Relaxed structures from a DFT study of SiHF3 adsorbed on Pt(111)

They can include metastable forms and reference structures, such as a clean host or a free molecule. Learned potentials proposed many of the starting structures, and made any amorphous part.

A slab (F3HPt76Si), relaxed in rev-vdW-DF2 with the first 38 atoms held:
81
Lattice="12.1874 0 0 -6.0937 10.5546 0 0 0 25" pbc="T T F"
Pt 0 0 6
Pt 4.811 0.555 6
Pt 9.622 1.111 6
Pt 2.245 1.667 6
Pt 7.056 2.222 6
Pt -0.321 2.777 6
Pt 4.49 3.333 6
Pt 9.301 3.889 6
Pt 1.924 4.444 6
Pt 6.735 5 6
Pt -0.641 5.555 6
Pt 4.169 6.111 6
Pt -3.207 6.666 6
Pt 1.604 7.222 6
Pt 6.414 7.777 6
Pt -0.962 8.333 6
Pt 3.849 8.888 6
Pt -3.528 9.444 6
Pt 1.283 9.999 6
Pt 3.207 0.37 8.283
Pt 8.018 0.926 8.283
Pt 0.641 1.481 8.283
Pt 5.452 2.037 8.283
Pt 10.263 2.592 8.283
Pt 2.886 3.148 8.283
Pt 7.697 3.703 8.283
Pt 0.321 4.259 8.283
Pt 5.132 4.814 8.283
Pt -2.245 5.37 8.283
Pt 2.566 5.925 8.283
Pt 7.377 6.481 8.283
Pt 0 7.036 8.283
Pt 4.811 7.592 8.283
Pt -2.566 8.147 8.283
Pt 2.245 8.703 8.283
Pt -5.132 9.258 8.283
Pt -0.321 9.814 8.283
Pt 4.49 10.369 8.283
Pt 1.607 0.182 10.543
Pt 6.418 0.738 10.542
Pt 11.229 1.294 10.543
Pt 3.851 1.849 10.542
Pt 8.664 2.405 10.542
Pt 1.286 2.961 10.543
Pt 6.097 3.516 10.542
Pt -1.279 4.071 10.543
Pt 3.53 4.628 10.542
Pt 8.342 5.182 10.543
Pt 0.965 5.739 10.543
Pt 5.776 6.294 10.543
Pt -1.601 6.848 10.543
Pt 3.21 7.405 10.543
Pt -4.167 7.959 10.544
Pt 0.644 8.515 10.543
Pt 5.456 9.071 10.544
Pt -1.922 9.625 10.542
Pt 2.89 10.182 10.543
Pt 0.009 0.008 12.838
Pt 4.819 0.562 12.832
Pt 9.631 1.118 12.837
Pt 2.252 1.674 12.837
Pt 7.066 2.23 12.832
Pt -0.312 2.785 12.838
Pt 4.498 3.342 12.833
Pt 9.31 3.897 12.837
Pt 1.932 4.452 12.837
Pt 6.745 5.009 12.837
Pt -0.633 5.563 12.838
Pt 4.178 6.119 12.837
Pt -3.198 6.674 12.838
Pt 1.613 7.229 12.838
Pt 6.423 7.785 12.838
Pt -0.953 8.34 12.837
Pt 3.858 8.896 12.838
Pt -3.52 9.451 12.837
Pt 1.293 10.006 12.837
F 4.864 0.655 16.128
F 6.954 2.16 16.118
F 4.606 3.217 16.131
Si 5.478 2.01 16.679
H 5.486 2.01 18.145

A slab (F3HPt76Si), relaxed in rev-vdW-DF2 with the first 38 atoms held:
81
Lattice="12.1874 0 0 -6.0937 10.5546 0 0 0 25" pbc="T T F"
Pt 0 0 6
Pt 4.811 0.555 6
Pt 9.622 1.111 6
Pt 2.245 1.667 6
Pt 7.056 2.222 6
Pt -0.321 2.777 6
Pt 4.49 3.333 6
Pt 9.301 3.889 6
Pt 1.924 4.444 6
Pt 6.735 5 6
Pt -0.641 5.555 6
Pt 4.169 6.111 6
Pt -3.207 6.666 6
Pt 1.604 7.222 6
Pt 6.414 7.777 6
Pt -0.962 8.333 6
Pt 3.849 8.888 6
Pt -3.528 9.444 6
Pt 1.283 9.999 6
Pt 3.207 0.37 8.283
Pt 8.018 0.926 8.283
Pt 0.641 1.481 8.283
Pt 5.452 2.037 8.283
Pt 10.263 2.592 8.283
Pt 2.886 3.148 8.283
Pt 7.697 3.703 8.283
Pt 0.321 4.259 8.283
Pt 5.132 4.814 8.283
Pt -2.245 5.37 8.283
Pt 2.566 5.925 8.283
Pt 7.377 6.481 8.283
Pt 0 7.036 8.283
Pt 4.811 7.592 8.283
Pt -2.566 8.147 8.283
Pt 2.245 8.703 8.283
Pt -5.132 9.258 8.283
Pt -0.321 9.814 8.283
Pt 4.49 10.369 8.283
Pt 1.611 0.188 10.538
Pt 6.418 0.74 10.54
Pt 11.224 1.295 10.536
Pt 8.651 2.407 10.537
Pt 1.288 2.961 10.541
Pt -1.286 4.071 10.537
Pt 8.327 5.178 10.542
Pt 0.972 5.73 10.537
Pt -1.602 6.847 10.533
Pt 3.216 7.388 10.541
Pt -4.168 7.959 10.537
Pt 0.648 8.511 10.538
Pt 5.454 9.069 10.537
Pt -1.919 9.632 10.536
Pt 2.888 10.177 10.538
Pt 3.86 1.867 10.57
Pt 6.074 3.515 10.592
Pt 3.546 4.608 10.591
Pt 5.771 6.285 10.556
Pt -0.003 0.01 12.827
Pt 4.825 0.525 12.828
Pt 9.634 1.114 12.832
Pt 2.231 1.654 12.832
Pt 7.091 2.202 12.835
Pt -0.322 2.781 12.832
Pt 9.314 3.89 12.834
Pt 1.896 4.453 12.834
Pt -0.643 5.563 12.829
Pt -3.188 6.676 12.831
Pt 1.603 7.227 12.833
Pt 6.43 7.806 12.827
Pt -0.953 8.328 12.829
Pt 3.852 8.905 12.831
Pt -3.522 9.445 12.828
Pt 1.292 9.995 12.834
Pt 6.798 5.017 12.867
Pt 4.144 6.167 12.87
Pt 4.467 3.263 13.067
H 5.167 4.899 13.721
Si 4.293 2.859 15.316
F 3.85 1.388 15.756
F 5.689 3.122 16.044
F 3.243 3.849 15.999

A slab (F3HPt76Si), relaxed in rev-vdW-DF2 with the first 38 atoms held:
81
Lattice="12.1874 0 0 -6.0937 10.5546 0 0 0 25" pbc="T T F"
Pt 0 0 6
Pt 4.811 0.555 6
Pt 9.622 1.111 6
Pt 2.245 1.667 6
Pt 7.056 2.222 6
Pt -0.321 2.777 6
Pt 4.49 3.333 6
Pt 9.301 3.889 6
Pt 1.924 4.444 6
Pt 6.735 5 6
Pt -0.641 5.555 6
Pt 4.169 6.111 6
Pt -3.207 6.666 6
Pt 1.604 7.222 6
Pt 6.414 7.777 6
Pt -0.962 8.333 6
Pt 3.849 8.888 6
Pt -3.528 9.444 6
Pt 1.283 9.999 6
Pt 3.207 0.37 8.283
Pt 8.018 0.926 8.283
Pt 0.641 1.481 8.283
Pt 5.452 2.037 8.283
Pt 10.263 2.592 8.283
Pt 2.886 3.148 8.283
Pt 7.697 3.703 8.283
Pt 0.321 4.259 8.283
Pt 5.132 4.814 8.283
Pt -2.245 5.37 8.283
Pt 2.566 5.925 8.283
Pt 7.377 6.481 8.283
Pt 0 7.036 8.283
Pt 4.811 7.592 8.283
Pt -2.566 8.147 8.283
Pt 2.245 8.703 8.283
Pt -5.132 9.258 8.283
Pt -0.321 9.814 8.283
Pt 4.49 10.369 8.283
Pt 1.606 0.183 10.543
Pt 6.418 0.738 10.544
Pt 11.228 1.292 10.542
Pt 3.852 1.85 10.543
Pt 8.662 2.404 10.543
Pt 1.286 2.96 10.543
Pt 6.098 3.516 10.543
Pt -1.28 4.071 10.542
Pt 3.533 4.627 10.542
Pt 8.342 5.183 10.543
Pt 0.966 5.738 10.542
Pt 5.777 6.293 10.543
Pt -1.601 6.85 10.542
Pt 3.211 7.404 10.543
Pt -4.167 7.961 10.543
Pt 0.644 8.516 10.543
Pt 5.455 9.07 10.543
Pt -1.922 9.627 10.543
Pt 2.889 10.181 10.543
Pt 0.009 0.007 12.837
Pt 4.819 0.564 12.838
Pt 9.63 1.119 12.837
Pt 2.255 1.673 12.837
Pt 7.064 2.23 12.838
Pt -0.313 2.784 12.832
Pt 4.499 3.341 12.837
Pt 9.308 3.896 12.837
Pt 1.934 4.452 12.834
Pt 6.743 5.008 12.838
Pt -0.634 5.564 12.832
Pt 4.178 6.119 12.837
Pt -3.2 6.674 12.837
Pt 1.613 7.231 12.837
Pt 6.423 7.785 12.838
Pt -0.954 8.341 12.837
Pt 3.857 8.896 12.838
Pt -3.519 9.451 12.838
Pt 1.291 10.007 12.838
F -0.383 2.905 16.122
F 1.705 4.412 16.146
F -0.643 5.467 16.112
Si 0.219 4.263 16.68
H 0.199 4.267 18.146

A slab (F3HPt76Si), relaxed in rev-vdW-DF2 with the first 38 atoms held:
81
Lattice="12.1874 0 0 -6.0937 10.5546 0 0 0 25" pbc="T T F"
Pt 0 0 6
Pt 4.811 0.555 6
Pt 9.622 1.111 6
Pt 2.245 1.667 6
Pt 7.056 2.222 6
Pt -0.321 2.777 6
Pt 4.49 3.333 6
Pt 9.301 3.889 6
Pt 1.924 4.444 6
Pt 6.735 5 6
Pt -0.641 5.555 6
Pt 4.169 6.111 6
Pt -3.207 6.666 6
Pt 1.604 7.222 6
Pt 6.414 7.777 6
Pt -0.962 8.333 6
Pt 3.849 8.888 6
Pt -3.528 9.444 6
Pt 1.283 9.999 6
Pt 3.207 0.37 8.283
Pt 8.018 0.926 8.283
Pt 0.641 1.481 8.283
Pt 5.452 2.037 8.283
Pt 10.263 2.592 8.283
Pt 2.886 3.148 8.283
Pt 7.697 3.703 8.283
Pt 0.321 4.259 8.283
Pt 5.132 4.814 8.283
Pt -2.245 5.37 8.283
Pt 2.566 5.925 8.283
Pt 7.377 6.481 8.283
Pt 0 7.036 8.283
Pt 4.811 7.592 8.283
Pt -2.566 8.147 8.283
Pt 2.245 8.703 8.283
Pt -5.132 9.258 8.283
Pt -0.321 9.814 8.283
Pt 4.49 10.369 8.283
Pt 1.6 0.182 10.534
Pt 6.428 0.727 10.541
Pt 11.225 1.295 10.54
Pt 3.854 1.85 10.534
Pt 8.665 2.394 10.538
Pt 1.286 2.967 10.538
Pt 6.099 3.511 10.539
Pt -1.279 4.075 10.538
Pt 3.533 4.636 10.537
Pt 8.34 5.181 10.536
Pt 0.975 5.752 10.543
Pt 5.774 6.295 10.539
Pt -1.601 6.851 10.537
Pt -4.175 7.962 10.536
Pt -1.92 9.627 10.536
Pt 3.218 7.427 10.589
Pt 0.653 8.517 10.557
Pt 5.436 9.07 10.571
Pt 2.903 10.163 10.592
Pt 0.034 0.03 12.824
Pt 4.805 0.572 12.831
Pt 9.633 1.155 12.837
Pt 2.259 1.678 12.827
Pt 7.063 2.236 12.834
Pt -0.309 2.791 12.833
Pt 4.501 3.331 12.832
Pt 9.306 3.906 12.831
Pt 1.935 4.445 12.832
Pt 6.748 5.004 12.833
Pt -0.642 5.558 12.83
Pt 4.192 6.084 12.83
Pt -3.199 6.668 12.829
Pt 6.449 7.773 12.836
Pt -0.979 8.34 12.828
Pt -3.516 9.453 12.829
Pt 1.587 7.177 12.871
Pt 1.252 10.054 12.869
Pt 3.933 8.907 13.065
H 2.156 8.692 13.722
Si 4.378 8.939 15.313
F 5.783 9.565 15.75
F 4.335 7.477 15.952
F 3.273 9.791 16.086

A slab (F3HPt76Si), relaxed in rev-vdW-DF2 with the first 38 atoms held:
81
Lattice="12.1874 0 0 -6.0937 10.5546 0 0 0 25" pbc="T T F"
Pt 0 0 6
Pt 4.811 0.555 6
Pt 9.622 1.111 6
Pt 2.245 1.667 6
Pt 7.056 2.222 6
Pt -0.321 2.777 6
Pt 4.49 3.333 6
Pt 9.301 3.889 6
Pt 1.924 4.444 6
Pt 6.735 5 6
Pt -0.641 5.555 6
Pt 4.169 6.111 6
Pt -3.207 6.666 6
Pt 1.604 7.222 6
Pt 6.414 7.777 6
Pt -0.962 8.333 6
Pt 3.849 8.888 6
Pt -3.528 9.444 6
Pt 1.283 9.999 6
Pt 3.207 0.37 8.283
Pt 8.018 0.926 8.283
Pt 0.641 1.481 8.283
Pt 5.452 2.037 8.283
Pt 10.263 2.592 8.283
Pt 2.886 3.148 8.283
Pt 7.697 3.703 8.283
Pt 0.321 4.259 8.283
Pt 5.132 4.814 8.283
Pt -2.245 5.37 8.283
Pt 2.566 5.925 8.283
Pt 7.377 6.481 8.283
Pt 0 7.036 8.283
Pt 4.811 7.592 8.283
Pt -2.566 8.147 8.283
Pt 2.245 8.703 8.283
Pt -5.132 9.258 8.283
Pt -0.321 9.814 8.283
Pt 4.49 10.369 8.283
Pt 1.607 0.183 10.543
Pt 6.417 0.739 10.543
Pt 11.228 1.294 10.544
Pt 3.852 1.849 10.543
Pt 8.662 2.405 10.543
Pt 1.286 2.959 10.543
Pt 6.097 3.516 10.544
Pt -1.28 4.071 10.543
Pt 3.531 4.626 10.542
Pt 8.343 5.183 10.543
Pt 0.965 5.737 10.543
Pt 5.778 6.294 10.542
Pt -1.6 6.849 10.544
Pt 3.21 7.405 10.542
Pt -4.165 7.96 10.543
Pt 0.644 8.516 10.543
Pt 5.457 9.071 10.542
Pt -1.921 9.627 10.543
Pt 2.889 10.183 10.542
Pt 0.009 0.009 12.837
Pt 4.819 0.563 12.838
Pt 9.63 1.12 12.837
Pt 2.254 1.675 12.838
Pt 7.065 2.229 12.838
Pt -0.312 2.786 12.838
Pt 4.499 3.34 12.837
Pt 9.31 3.896 12.838
Pt 1.933 4.451 12.837
Pt 6.745 5.007 12.837
Pt -0.634 5.563 12.837
Pt 4.179 6.117 12.832
Pt -3.199 6.674 12.838
Pt 1.61 7.229 12.833
Pt 6.424 7.785 12.837
Pt -0.955 8.34 12.837
Pt 3.858 8.898 12.833
Pt -3.519 9.452 12.838
Pt 1.291 10.008 12.837
F 4.115 6.192 16.123
F 1.736 7.18 16.132
F 3.781 8.746 16.124
Si 3.213 7.373 16.679
H 3.219 7.373 18.146
